MgIr<sub>2</sub>B<sub>2</sub> (magnesium iridium boride) (I4/mmm) | r2SCAN meta-GGA | formation energy: -0.5 eV/atom
ScCuGe (scandium copper germanide) (P6<sub>3</sub>/mmc) | r2SCAN meta-GGA | formation energy: -0.7 eV/atom
C<sub>12</sub>H<sub>15</sub>ClFN (P2<sub>1</sub>) | r²SCAN+rVV10 | formation energy: -0.1 eV/atom
Ac-Cu-Ga compound AcCuGa<sub>6</sub> (P4/mmm) | r2SCAN meta-GGA | formation energy: -0.4 eV/atom
CdCoBr<sub>4</sub> (cadmium cobalt bromide) (C222<sub>1</sub>) | r²SCAN+U+rVV10 | formation energy: -0.8 eV/atom
Ag-Au-Ga compound AgAu<sub>4</sub>Ga<sub>2</sub> (C2/m) | r2SCAN meta-GGA | formation energy: -0.1 eV/atom
Ba3CaGe2 (Ibam) | r2SCAN meta-GGA | formation energy: -0.6 eV/atom
trigonal Cs3NaSc2Cl9 (#164) | r²SCAN+rVV10 | formation energy: -2.4 eV/atom
MgHf<sub>2</sub>CoIr<sub>2</sub>Al<sub>2</sub> (P-4m2) | r2SCAN meta-GGA | formation energy: -0.8 eV/atom
Mg-Co-In compound MgCoIn<sub>4</sub> (I4/mcm) | r2SCAN meta-GGA | formation energy: 0.0 eV/atom
K<sub>3</sub>LiHf<sub>2</sub>S<sub>6</sub> (potassium lithium hafnium sulfide) (C2/m) | r2SCAN meta-GGA | formation energy: -1.7 eV/atom
Ca<sub>3</sub>Hf<sub>2</sub>TiAs<sub>6</sub> (calcium hafnium titanium arsenide) (C2/m) | r2SCAN meta-GGA | formation energy: -1.3 eV/atom
Sr2MgCu4Si3 (P-4m2) | r2SCAN meta-GGA | formation energy: -0.3 eV/atom
Ca3Sb2Te2S4 (R-3m) | r²SCAN+rVV10 | formation energy: -1.4 eV/atom
Pr<sub>6</sub>Fe<sub>13</sub>Ge (praseodymium iron germanide) (I4/mcm) | r2SCAN meta-GGA | formation energy: -0.1 eV/atom
Sn2Se3S (Pmn21) | r²SCAN+rVV10 | formation energy: -0.5 eV/atom
barytocalcite BaCa(CO<sub>3</sub>)<sub>2</sub> | r2SCAN meta-GGA | formation energy: -2.4 eV/atom
RbAg<sub>2</sub>ZnF<sub>8</sub> (rubidium silver zinc fluoride) (P-1) | r2SCAN meta-GGA | formation energy: -1.9 eV/atom
Y<sub>2</sub>Ru<sub>2</sub>Ge (yttrium ruthenium germanide) (C2/c) | r2SCAN meta-GGA | formation energy: -0.6 eV/atom
Y2Ni3PtGa2 (P3m1) | r2SCAN meta-GGA | formation energy: -0.7 eV/atom
Sr<sub>2</sub>PdAs<sub>3</sub> (strontium palladium arsenide) (Fmmm) | r²SCAN+rVV10 | formation energy: -1.0 eV/atom
K2TlTaTe4 (I-4) | r²SCAN+rVV10 | formation energy: -0.6 eV/atom
La-Pd-Pt compound La<sub>2</sub>Pd<sub>2</sub>Pt (Immm) | r2SCAN meta-GGA | formation energy: -0.9 eV/atom
CuSe<sub>6</sub>Br<sub>2</sub> (P-1) | r²SCAN+rVV10 | formation energy: -0.1 eV/atom
Hf-Cu-Al compound HfCuAl (P-6m2) | r2SCAN meta-GGA | formation energy: -0.4 eV/atom
Zr-Ga-Sn compound Zr<sub>4</sub>GaSn (P4/mcc) | r2SCAN meta-GGA | formation energy: -0.5 eV/atom
La-Ir-Ga compound La<sub>2</sub>Ir<sub>3</sub>Ga (R-3m) | r2SCAN meta-GGA | formation energy: -0.8 eV/atom
LiTl<sub>2</sub>AgSe<sub>2</sub> (lithium thallium silver selenide) (Ibam) | r²SCAN+rVV10 | formation energy: -0.6 eV/atom
Zr-Ni-In compound Zr<sub>4</sub>Ni<sub>2</sub>In<sub>5</sub> (P2/m) | r2SCAN meta-GGA | formation energy: -0.5 eV/atom
Ba<sub>2</sub>OsOF<sub>6</sub> (Cc) | r2SCAN meta-GGA | formation energy: -3.2 eV/atom
Rh-In-Sn compound RhInSn (F-43m) | r2SCAN meta-GGA | formation energy: -0.4 eV/atom
Ta-Pd-Cu compound TaPd<sub>4</sub>Cu<sub>3</sub> (I4/mmm) | r2SCAN meta-GGA | formation energy: -0.2 eV/atom